Relaxed structures from a DFT study of these cases:
- C on O's site with added H near the interface of amorphous Al2O3 on amorphous InGaZn4O7
- C on O's site near the interface of amorphous Al2O3 on amorphous InGaZn4O7

They can include metastable forms and reference structures, such as a clean host or a free molecule. Learned potentials proposed many of the starting structures, and made any amorphous part.

A periodic cell (Al52CGa11HIn11O154Zn44, charge +7), relaxed in r2SCAN:
274
Lattice="11 0 0 0 11 0 0 0 25.5228" pbc="T T T"
Zn 3.546 4.279 0.017
O 5.477 3.752 0.102
Zn 0.587 1.241 0.172
Al 10.738 4.499 0.333
Zn 2.384 6.884 0.297
O 8.632 7.728 0.28
Zn 10.592 7.825 0.433
Ga 6.678 0.446 0.509
Zn 5.154 8.643 0.468
In 7.621 5.829 0.669
O 7.055 9.681 0.658
O 3.246 8.764 0.799
Zn 8.659 2.273 1.328
O 3.026 5.526 1.409
O 6.086 7.196 1.514
O 3.951 1.859 1.647
O 10.45 1.511 1.814
O 7.781 3.961 1.972
O 6.916 1.343 2.097
O 10.878 4.397 2.135
O 0.868 7.579 2.133
In 5.742 3.151 2.158
Zn 4.463 6.524 2.32
In 7.77 8.442 2.255
Zn 1.359 5.676 2.489
Zn 2.346 8.858 2.583
O 8.761 6.584 2.681
Zn 10.637 10.864 2.779
Ga 3.071 0.934 2.966
O 1.678 10.669 3
Zn 0.397 2.699 3.146
O 4.944 4.855 3.179
O 9.529 9.327 3.192
In 9.033 4.695 3.491
Zn 10.486 7.625 3.505
O 3.837 7.917 3.611
Zn 6.395 0.661 3.836
O 2.209 2.366 3.848
O 6.992 9.629 3.809
O 4.408 10.995 3.851
O 5.49 2.508 4.307
Zn 5.176 9.149 4.313
O 1.976 5.448 4.373
In 3.517 3.864 4.486
Zn 5.904 5.729 4.578
O 10.267 3.375 4.69
O 10.347 0.227 4.811
Ga 8.708 10.072 4.811
O 1.047 8.468 4.882
Zn 2.643 7.236 5.006
Zn 1.158 10.448 4.977
O 10.008 6.441 5.139
O 7.654 4.846 5.155
O 7.712 0.575 5.4
O 6.632 7.302 5.397
Zn 4.245 0.642 5.662
In 0.431 4.848 5.689
Zn 9.513 1.692 5.867
O 4.72 4.759 5.909
Ga 8.252 6.534 5.872
In 6.48 3.244 6.066
O 2.454 0.13 6.282
O 5.069 9.75 6.325
O 9.078 8.961 6.353
In 10.972 8.008 6.581
O 1.808 3.605 6.666
Zn 5.35 7.862 6.745
O 3.348 7.53 6.8
Zn 6.571 0.036 6.899
O 5.301 1.598 6.948
Zn 1.664 1.695 7.006
O 8.334 2.67 7.139
Zn 3.158 9.507 7.241
O 0.602 6.148 7.441
O 10.83 1.36 7.546
Zn 4.491 5.354 7.707
O 8.627 6.67 7.696
O 1.229 9.061 7.973
O 5.935 4.02 8.17
O 5.62 6.824 8.354
Zn 2.24 7.048 8.355
In 8.355 8.714 8.401
Zn 0.261 10.7 8.406
Zn 4.533 2.53 8.452
Ga 1.848 3.992 8.48
Zn 9.884 2.719 8.559
O 7.174 10.482 8.628
Zn 10.109 5.65 8.748
Zn 7.261 2.725 8.774
Zn 7.142 5.711 8.838
O 2.663 2.324 8.866
O 3.049 5.242 9.04
O 4.362 9.551 9.314
O 0.242 4.006 9.394
O 8.54 4.49 9.416
O 9.644 10.026 9.494
Zn 5.633 8.174 9.724
O 5.723 1.896 9.93
O 1.282 0.108 10.139
O 8.689 1.995 10.073
O 7.458 7.641 10.082
Zn 5.452 10.97 10.066
Ga 8.269 0.167 10.152
O 10.539 6.962 10.151
O 2.643 7.497 10.259
In 2.696 9.605 10.569
In 2.211 1.867 10.916
Ga 8.378 3.621 11.103
Zn 3.291 5.426 11.082
Ga 1.035 7.231 11.127
Zn 10.808 10.188 11.077
Zn 8.918 7.071 11.159
O 6.922 10.603 11.27
Ga 5.336 2.907 11.408
O 3.603 3.483 11.438
Zn 0.143 4.451 11.39
O 3.702 0.314 11.469
O 6.636 4.189 11.48
O 0.47 2.6 11.942
O 9.264 5.128 11.947
O 0.987 8.908 11.88
O 9.504 0.121 12.088
O 1.465 5.734 12.162
O 4.745 6.206 12.323
O 9.076 8.431 12.75
Zn 7.938 10.02 12.738
Ga 10.054 1.704 12.823
O 8.397 2.614 12.905
Zn 7.186 5.277 12.905
Al 4.05 0.726 13.132
O 5.48 1.96 13.123
H 8.668 7.732 13.343
C 5.138 6.306 13.511
Zn 10.931 8.757 13.572
O 2.878 1.82 13.715
Zn 9.69 5.542 13.865
Ga 7.168 1.792 14.025
Zn 1.32 2.873 14.013
O 2.615 7.644 14
Zn 4.121 3.365 14.082
Al 1.67 6.099 14.064
O 8.005 6.525 14.069
O 5.313 7.388 14.134
O 4.131 10.244 14.117
O 5.544 5.139 14.155
O 6.977 10.917 14.231
O 0.012 6.957 14.281
O 10.79 1.55 14.449
O 10.876 4.205 14.36
O 2.701 4.614 14.377
O 1.062 10.022 14.492
Al 2.629 9.284 14.658
Al 5.552 10.106 15.151
Al 0.141 0.2 15.457
Al 7.61 7.507 15.511
Zn 3.828 7.224 15.552
O 7.719 1.643 15.817
O 6.878 9.114 15.777
O 5.014 3.186 15.886
O 9.593 10.355 15.857
O 1.585 6.07 15.994
Al 7.889 10.832 16.011
Al 10.754 3.837 16.07
Al 5.861 4.861 16.148
Al 10.981 6.881 16.133
O 1.444 3.212 16.26
Al 2.578 4.615 16.262
O 9.197 7.734 16.255
O 3.244 8.922 16.301
O 4.174 5.619 16.465
O 6.498 6.6 16.494
O 5.387 0.12 16.613
O 10.145 5.422 16.688
O 7.458 4.238 16.839
O 0.853 0.537 16.947
O 0.525 8.381 16.997
Al 4.941 1.861 17.072
Al 9.915 9.103 17.098
O 9.8 2.936 17.176
Al 8.017 2.502 17.412
Al 1.646 1.934 17.512
Al 8.729 5.182 17.71
Al 2.136 8.721 17.726
O 3.369 1.516 17.84
O 7.716 10.724 17.794
O 2.919 4.367 18.086
O 6.252 2.346 18.182
Al 3.676 5.907 18.218
Al 6.476 7.147 18.187
Al 6.059 10.336 18.18
O 2.637 7.231 18.556
O 7.94 6.431 18.714
O 5.263 6.094 18.812
O 5.808 8.681 18.827
O 9.579 9.37 18.776
O 2.316 10.068 18.811
O 8.822 1.743 18.956
O 1.086 2.701 18.996
Al 10.228 2.886 19.139
O 9.229 4.387 19.215
Al 8.983 0.028 19.324
Al 3.375 0.415 19.293
O 5.134 0.13 19.453
Al 5.895 2.943 19.795
Al 2.453 3.888 19.778
O 1.138 5.262 20.008
O 0.806 8.368 20.091
Al 10.079 8.368 20.13
O 4.052 2.9 20.163
O 10.698 0.216 20.286
O 6.639 4.479 20.292
Al 8.317 5.458 20.315
Al 1.986 6.952 20.313
Al 1.218 10.12 20.404
Al 5.35 5.645 20.529
O 3.602 5.446 20.601
O 9.521 6.817 20.583
Al 5.02 8.515 20.568
O 7.771 10.652 20.583
O 2.466 0.396 20.805
O 3.316 8.228 20.946
O 10.508 2.98 20.975
Al 6.18 0.229 21.077
O 6.068 1.971 21.239
O 5.961 7.123 21.236
Al 0.46 4.412 21.392
Al 10.766 1.381 21.7
O 9.568 9.074 21.675
O 5.326 9.809 21.683
Al 4.434 2.495 21.91
O 2.119 3.741 21.874
O 8.367 5.516 22.144
O 1.828 6.577 22.115
Al 9.075 7.239 22.284
Al 8.468 10.368 22.27
O 1 9.985 22.356
O 9.238 1.046 22.506
Al 3.247 5.269 22.487
Al 2.389 0.242 22.592
O 4.766 4.063 22.733
Al 2.984 8.005 22.737
O 4.055 1.011 22.762
O 1.108 1.548 22.926
O 6.854 0.204 22.972
O 10.784 4.769 22.99
O 4.236 6.753 23.101
O 7.679 7.901 23.097
Al 6.007 7.21 23.181
O 7.567 3.322 23.42
Al 8.977 4.501 23.406
O 10.471 7.442 23.373
Al 10.687 9.254 23.427
Al 5.084 10.42 23.436
Al 7.902 1.593 23.521
O 3.29 9.756 23.491
Al 1.638 3.182 23.706
Al 0.841 6.289 23.68
O 9.036 9.896 23.939
Al 6.06 4.177 24.003
O 2.28 4.985 24.025
O 1.976 7.79 24.221
O 5.778 8.801 24.171
O 6.522 5.842 24.284
O 3.072 2.658 24.619
Al 7.785 8.847 24.644
Al 2.175 9.508 25.026
O 5.081 0.318 25.102
O 0.437 3.079 25.09
O 0.363 9.487 25.13
O 8.041 1.39 25.241
O 9.116 4.689 25.165
O 2.231 0.264 25.491
Al 3.662 1.307 25.504
O 0.435 6.064 25.47

A periodic cell (Al52CGa11HIn11O154Zn44, charge +7), relaxed in HSE06:
274
Lattice="11 0 0 0 11 0 0 0 25.5228" pbc="T T T"
Zn 3.593 4.31 0.025
O 5.53 3.806 0.116
Zn 0.622 1.255 0.192
O 8.639 7.72 0.232
Al 10.774 4.491 0.319
Zn 2.323 6.949 0.358
Zn 10.587 7.812 0.405
Zn 5.165 8.64 0.445
Ga 6.711 0.46 0.519
O 7.102 9.701 0.629
In 7.654 5.831 0.674
O 3.258 8.798 0.781
Zn 8.65 2.32 1.332
O 3.027 5.552 1.388
O 6.082 7.202 1.477
O 3.957 1.842 1.634
O 10.444 1.528 1.784
O 7.766 3.99 1.993
O 6.907 1.371 2.095
O 10.872 4.41 2.105
O 0.881 7.568 2.082
In 5.738 3.18 2.182
In 7.741 8.447 2.215
Zn 4.467 6.54 2.315
Zn 1.355 5.649 2.469
O 8.723 6.585 2.599
Zn 2.335 8.898 2.558
Zn 10.568 10.885 2.752
Ga 3.055 0.953 2.969
O 1.642 10.703 2.953
Zn 0.338 2.745 3.139
O 9.484 9.331 3.13
O 4.894 4.87 3.193
Zn 10.458 7.639 3.432
In 8.916 4.765 3.565
O 3.804 7.941 3.579
O 6.949 9.634 3.748
Zn 6.337 0.697 3.839
O 2.18 2.4 3.796
O 4.379 0.016 3.861
O 5.494 2.556 4.307
O 1.9 5.436 4.365
Zn 5.169 9.128 4.369
In 3.463 3.875 4.47
O 10.167 3.409 4.653
Zn 5.787 5.742 4.66
O 10.238 0.213 4.79
O 0.958 8.462 4.803
Ga 8.605 10.055 4.759
Zn 2.567 7.236 4.915
Zn 1.052 10.45 4.909
O 9.869 6.459 5.063
O 7.553 4.959 5.221
O 7.631 0.541 5.414
O 6.428 7.38 5.415
In 0.316 4.864 5.644
Zn 4.181 0.63 5.683
Zn 9.382 1.633 5.919
O 4.603 4.739 5.935
Ga 8.119 6.743 5.879
In 6.401 3.279 6.118
O 2.343 0.181 6.18
O 8.86 8.843 6.223
O 4.931 9.777 6.365
In 10.783 8.034 6.452
O 1.658 3.595 6.625
O 3.237 7.541 6.714
O 5.237 1.601 6.939
Zn 5.231 7.933 6.876
Zn 6.508 0.046 6.951
Zn 1.502 1.685 6.955
Zn 2.898 9.487 7.037
O 8.238 2.685 7.171
O 0.382 6.161 7.345
O 10.727 1.307 7.591
Zn 4.422 5.349 7.743
O 8.487 6.766 7.715
O 1.03 9.085 7.749
Zn 1.991 7.021 8.091
O 5.795 3.994 8.195
Ga 1.723 3.959 8.421
O 5.476 6.848 8.422
Zn 4.474 2.453 8.492
Zn 0.228 10.672 8.541
Zn 9.775 2.665 8.592
In 8.284 8.727 8.581
O 7.157 10.497 8.658
O 2.562 2.329 8.85
Zn 9.925 5.701 8.757
Zn 7.199 2.837 8.866
Zn 7.042 5.835 8.923
O 2.866 5.264 8.991
O 0.104 4.022 9.297
O 8.359 4.574 9.488
O 9.595 10.054 9.551
O 4.383 9.482 9.705
O 2.327 7.682 9.908
O 5.674 1.843 9.962
Zn 5.557 8.017 10.002
Zn 5.615 10.877 10.047
O 10.384 7.029 10.111
O 8.601 2.133 10.162
H 3.176 7.295 10.175
O 7.424 7.57 10.188
O 1.248 10.985 10.248
Ga 8.347 0.282 10.335
In 2.124 1.795 10.862
Zn 3.242 5.104 10.943
Ga 0.889 7.212 11.032
In 2.776 9.674 10.973
Ga 8.222 3.873 11.241
Zn 0.041 4.408 11.24
Zn 10.671 9.951 11.219
O 4.415 6.721 11.331
O 6.996 10.593 11.357
Ga 5.334 2.788 11.481
O 3.577 3.335 11.454
Zn 8.861 7.181 11.453
O 6.431 4.27 11.606
O 3.564 0.48 11.717
O 9.385 5.181 11.948
O 1.073 8.783 11.91
O 9.513 0.298 11.996
O 0.523 2.658 11.976
O 1.464 5.7 12.009
C 4.263 7.309 12.504
O 3.729 8.422 12.617
O 9.389 8.671 12.578
Ga 9.998 1.843 12.755
Zn 8.045 10.007 12.825
O 8.436 2.851 12.968
Zn 6.346 5.545 13.081
O 5.596 1.901 13.186
Al 4.07 0.926 13.302
O 4.708 6.671 13.523
Zn 0.024 8.733 13.609
Al 1.256 5.587 13.84
O 7.782 6.559 13.848
Zn 9.373 5.475 13.908
O 3.016 2.051 14.021
Zn 1.3 2.767 14.09
Ga 7.085 2.583 14.204
O 10.998 4.373 14.306
O 0.261 6.973 14.332
O 10.726 1.622 14.402
Zn 4.194 3.521 14.402
O 1.13 10.079 14.405
O 6.183 4.22 14.542
O 2.705 4.839 14.465
O 4.105 10.61 14.473
O 7.221 10.7 14.474
Al 5.671 10.201 15.169
Al 0.246 0.285 15.314
Al 7.459 7.482 15.303
O 5.975 8.518 15.273
Zn 4.292 7.505 15.443
Al 2.588 10.24 15.388
O 7.766 1.854 15.839
Al 8.149 0.14 15.889
O 8.996 8.054 15.971
Al 10.819 6.972 16.085
O 9.831 10.679 16.091
O 1.527 3.213 16.206
Al 10.962 4.247 16.159
O 4.829 3.216 16.33
Al 2.581 4.716 16.318
Al 5.923 4.726 16.302
O 9.662 5.612 16.284
O 2.979 8.787 16.277
O 1.657 0.516 16.355
O 1.094 5.697 16.449
O 4.146 5.802 16.399
O 6.636 6.446 16.483
O 5.449 0.078 16.721
O 0.274 8.373 17.087
Al 9.591 9.23 17.132
O 9.915 3.273 17.197
O 7.393 4.148 17.165
Al 5.06 1.775 17.281
O 7.756 10.196 17.34
Al 1.915 1.967 17.408
Al 8.138 2.554 17.491
Al 8.751 5.125 17.714
Al 1.941 8.599 17.774
O 3.495 1.444 18.014
O 3.006 4.409 18.096
Al 6.191 10.213 18.149
Al 3.748 5.964 18.157
Al 6.566 7.053 18.155
O 6.453 2.126 18.347
O 2.648 7.203 18.578
O 9.123 1.596 18.733
O 8.05 6.432 18.723
O 5.337 6.005 18.777
O 5.892 8.578 18.809
O 2.23 10.037 18.757
O 1.189 2.617 18.872
O 9.625 9.452 18.871
Al 10.402 2.937 19.073
Al 3.441 0.221 19.302
O 9.303 4.374 19.264
O 5.22 10.961 19.454
Al 9.291 0.065 19.567
Al 6.005 2.939 19.846
Al 2.585 3.925 19.782
O 1.204 5.207 20.002
O 0.869 8.321 20.093
Al 10.143 8.354 20.135
O 4.186 2.988 20.183
O 6.728 4.478 20.314
Al 8.386 5.467 20.332
Al 2.073 6.896 20.324
O 10.877 0.221 20.393
Al 5.401 5.608 20.517
Al 1.324 10.037 20.487
O 3.646 5.484 20.609
O 9.576 6.825 20.6
Al 5.097 8.492 20.563
O 7.875 10.74 20.57
O 2.614 0.255 20.834
O 10.643 2.938 20.915
O 3.376 8.242 20.936
Al 6.243 0.203 21.07
O 6.011 7.087 21.216
O 6.122 1.938 21.262
Al 0.552 4.378 21.399
O 9.645 9.108 21.664
O 5.442 9.766 21.697
Al 10.872 1.405 21.762
Al 4.497 2.504 21.925
O 2.217 3.724 21.866
O 1.886 6.562 22.108
O 8.423 5.532 22.155
Al 9.123 7.243 22.288
Al 8.523 10.362 22.303
O 1.091 9.945 22.399
O 9.314 1.06 22.514
Al 3.316 5.273 22.497
Al 2.485 0.219 22.628
O 4.838 4.077 22.731
Al 3.047 8.001 22.734
O 4.134 1.007 22.762
O 1.22 1.548 22.92
O 6.935 0.189 22.973
O 10.829 4.742 22.965
O 7.723 7.956 23.038
O 4.299 6.758 23.09
Al 6.07 7.21 23.159
O 7.617 3.324 23.407
Al 9.019 4.51 23.413
O 10.525 7.434 23.352
Al 10.748 9.237 23.439
Al 5.159 10.406 23.44
Al 7.957 1.599 23.524
O 3.378 9.737 23.483
Al 1.727 3.186 23.72
Al 0.9 6.28 23.668
O 9.102 9.89 23.946
Al 6.119 4.192 24.013
O 2.328 4.981 24.008
O 2.027 7.784 24.199
O 5.841 8.788 24.169
O 6.605 5.853 24.257
O 3.166 2.677 24.61
Al 7.813 8.858 24.627
Al 2.211 9.508 24.993
O 5.126 0.314 25.094
O 0.508 3.085 25.074
O 0.409 9.462 25.13
O 8.062 1.409 25.241
O 9.147 4.665 25.166
O 2.257 0.281 25.382
O 0.452 6.056 25.43
Al 3.703 1.302 25.488

A periodic cell (Al52CGa11HIn11O154Zn44, charge +5), relaxed in HSE06:
274
Lattice="11 0 0 0 11 0 0 0 25.5228" pbc="T T T"
Zn 3.569 4.256 0.024
O 5.487 3.722 0.104
Zn 0.6 1.259 0.153
Zn 2.451 6.828 0.164
Al 10.742 4.521 0.285
O 8.643 7.761 0.267
Zn 10.613 7.842 0.417
Zn 5.159 8.655 0.419
Ga 6.686 0.461 0.482
O 7.06 9.697 0.631
In 7.651 5.862 0.658
O 3.24 8.736 0.751
Zn 8.671 2.265 1.327
O 3.038 5.549 1.386
O 6.085 7.223 1.482
O 3.982 1.813 1.65
O 10.472 1.511 1.807
O 7.802 3.964 1.956
O 6.923 1.337 2.081
O 10.884 4.423 2.083
O 0.828 7.599 2.138
In 5.772 3.158 2.162
In 7.768 8.469 2.231
Zn 4.472 6.549 2.314
Zn 1.359 5.713 2.447
Zn 2.348 8.846 2.535
O 8.708 6.584 2.635
Zn 10.657 10.888 2.82
Ga 3.089 0.929 2.985
O 1.702 10.655 3.035
Zn 0.393 2.749 3.12
O 4.944 4.87 3.16
O 9.514 9.35 3.198
In 9.003 4.731 3.492
Zn 10.478 7.66 3.533
O 3.827 7.93 3.616
Zn 6.386 0.678 3.84
O 2.224 2.393 3.799
O 6.996 9.61 3.811
O 4.42 0.009 3.889
O 5.535 2.549 4.285
In 3.51 3.883 4.442
O 1.955 5.457 4.355
Zn 5.193 9.131 4.37
O 10.249 3.422 4.645
Zn 5.864 5.719 4.62
O 10.35 0.233 4.827
Ga 8.698 10.075 4.825
O 0.993 8.438 4.916
Zn 2.629 7.258 5.025
Zn 1.153 10.405 5.012
O 9.934 6.445 5.111
O 7.619 4.845 5.16
O 7.706 0.575 5.399
O 6.571 7.287 5.482
Zn 4.213 0.551 5.723
In 0.411 4.862 5.665
Zn 9.486 1.673 5.915
O 4.652 4.761 5.894
Ga 8.202 6.517 5.902
In 6.447 3.234 6.097
O 2.429 0.07 6.344
O 9.068 9.025 6.4
O 5.103 9.744 6.356
O 1.708 3.544 6.644
In 10.901 8.001 6.607
O 3.333 7.543 6.818
Zn 6.586 0.079 6.943
O 5.261 1.588 6.934
Zn 5.337 7.882 6.882
Zn 1.628 1.642 7.042
O 8.312 2.68 7.167
O 0.527 6.136 7.392
Zn 3.187 9.502 7.4
O 10.806 1.299 7.595
Zn 4.473 5.363 7.711
O 8.605 6.733 7.697
O 1.184 9.008 7.987
O 5.856 3.994 8.12
Zn 2.158 7.063 8.336
Ga 1.757 3.925 8.446
Zn 4.513 2.495 8.481
O 5.51 6.84 8.505
In 8.344 8.797 8.469
Zn 0.274 10.657 8.503
Zn 9.857 2.632 8.632
O 7.194 10.562 8.672
Zn 7.263 2.877 8.85
Zn 10.044 5.665 8.775
O 2.622 2.313 8.912
O 2.927 5.224 8.924
Zn 7.122 5.882 8.931
O 4.318 9.553 9.304
O 0.157 4.014 9.351
O 8.405 4.577 9.476
O 9.64 10.084 9.561
O 5.702 1.913 9.962
Zn 5.541 8.094 10.019
O 8.643 2.097 10.141
O 10.539 7.042 10.092
O 7.494 7.671 10.068
Zn 5.49 10.947 10.076
O 1.337 0.064 10.217
Ga 8.292 0.257 10.259
O 2.638 7.437 10.279
In 2.753 9.562 10.68
Zn 3.076 5.329 10.895
In 2.28 1.82 11.018
Ga 1 7.229 11.125
Ga 8.281 3.835 11.232
Zn 8.939 7.104 11.2
Zn 10.817 10.208 11.155
O 6.941 10.612 11.308
O 3.63 3.535 11.386
Zn 0.118 4.407 11.379
O 3.769 0.257 11.51
Ga 5.356 2.905 11.456
O 6.514 4.32 11.581
O 0.496 2.585 11.924
O 9.389 5.207 11.89
O 1.005 8.887 11.906
O 9.472 0.183 12.085
O 1.462 5.71 12.122
O 5.134 8.214 12.055
O 9.095 8.468 12.739
Ga 10.027 1.765 12.817
Zn 7.894 10.085 12.84
O 8.447 2.758 12.885
C 5.521 7.494 12.98
O 5.555 1.877 13.132
Zn 6.431 5.68 13.054
Al 4.138 0.664 13.181
H 8.652 7.765 13.327
O 2.909 1.821 13.544
Zn 10.893 8.717 13.594
Zn 9.559 5.502 13.843
O 2.703 7.549 13.943
Zn 1.335 2.858 14.004
O 7.979 6.606 13.994
Ga 7.091 2.593 14.141
Al 1.669 6.036 14.052
Zn 4.18 3.266 14.171
O 5.6 8.015 14.231
O 4.1 10.247 14.225
O 2.74 4.554 14.318
O 0.027 6.907 14.25
O 10.864 1.495 14.382
O 6.22 4.233 14.394
O 10.826 4.185 14.359
O 1.086 9.93 14.514
O 7.099 10.3 14.586
Al 2.657 9.201 14.652
Zn 4.049 7.123 15.295
Al 5.519 9.768 15.288
Al 0.217 0.181 15.429
Al 7.496 7.476 15.473
O 7.696 1.759 15.696
Al 7.992 0.033 15.929
O 9.653 10.423 15.859
O 1.544 5.952 15.961
O 4.758 3.084 16.088
Al 10.766 3.859 16.08
Al 10.957 6.833 16.078
O 1.457 3.178 16.236
Al 2.639 4.534 16.202
Al 5.928 4.613 16.163
O 9.109 7.808 16.156
O 4.215 5.577 16.322
O 3.262 8.746 16.265
O 6.601 6.293 16.374
O 6.438 8.709 16.548
O 5.343 0.034 16.6
O 10.048 5.428 16.647
O 0.924 0.514 16.915
O 7.456 4.078 16.996
O 0.475 8.322 16.962
Al 9.878 9.105 17.039
Al 4.905 1.698 17.16
O 9.847 2.887 17.172
Al 1.647 1.923 17.522
Al 8.029 2.433 17.469
Al 8.634 5.209 17.683
Al 2.111 8.646 17.656
O 7.758 10.849 17.692
O 3.326 1.447 17.919
Al 6.444 7.28 17.948
O 2.953 4.409 18.037
Al 3.672 5.968 18.032
Al 6.13 10.16 18.023
O 6.242 2.252 18.209
O 2.58 7.19 18.53
O 7.849 6.473 18.642
O 5.213 6.24 18.695
O 9.579 9.4 18.728
O 2.288 9.967 18.773
O 8.857 1.779 19.002
O 1.095 2.757 18.968
O 5.904 8.673 18.994
Al 10.242 2.955 19.113
Al 3.397 0.257 19.246
O 9.237 4.453 19.187
O 5.167 0.05 19.337
Al 9.019 0.056 19.297
Al 2.489 3.933 19.711
Al 5.864 2.962 19.76
O 1.163 5.248 20.01
O 0.788 8.332 20.113
Al 10.061 8.405 20.097
O 4.05 2.959 20.153
O 6.593 4.518 20.203
Al 8.27 5.516 20.246
O 10.728 0.201 20.264
Al 2.018 6.928 20.295
Al 5.337 5.721 20.38
Al 1.228 10.072 20.388
O 9.43 6.886 20.521
O 7.803 10.687 20.549
O 3.62 5.462 20.611
Al 5.067 8.512 20.584
O 2.509 0.314 20.764
Al 6.172 0.222 20.926
O 3.344 8.222 20.933
O 10.536 2.982 20.953
O 6.038 1.953 21.182
O 5.948 7.095 21.27
Al 0.504 4.389 21.389
Al 10.787 1.378 21.665
O 9.559 9.101 21.655
O 5.34 9.851 21.658
Al 4.427 2.505 21.88
O 2.143 3.741 21.913
O 8.377 5.514 22.085
O 1.851 6.564 22.099
Al 9.06 7.248 22.238
Al 8.465 10.406 22.241
O 1.004 9.983 22.333
O 9.264 1.062 22.493
Al 3.279 5.264 22.483
Al 2.403 0.229 22.551
Al 2.998 8.003 22.709
O 4.037 1.035 22.752
O 4.761 4.027 22.774
O 1.131 1.541 22.886
O 6.877 0.226 22.959
O 10.789 4.785 22.959
O 4.234 6.759 23.141
O 7.687 7.866 23.104
Al 6.011 7.185 23.173
O 10.469 7.443 23.309
O 7.583 3.327 23.403
Al 8.977 4.524 23.365
Al 10.679 9.252 23.382
Al 5.109 10.457 23.39
Al 7.922 1.599 23.504
O 3.302 9.764 23.465
Al 0.833 6.297 23.631
Al 1.657 3.18 23.693
O 9.03 9.901 23.905
Al 6.07 4.159 24.008
O 2.303 4.998 24.035
O 5.797 8.816 24.131
O 1.959 7.811 24.167
O 6.527 5.824 24.292
Al 7.787 8.856 24.614
O 3.033 2.641 24.672
O 0.416 3.086 25.043
Al 2.168 9.504 24.985
O 5.09 0.325 25.075
O 9.121 4.726 25.124
O 0.359 9.49 25.081
O 8.05 1.407 25.226
O 0.444 6.085 25.428
O 2.23 0.243 25.506
Al 3.662 1.282 25.507
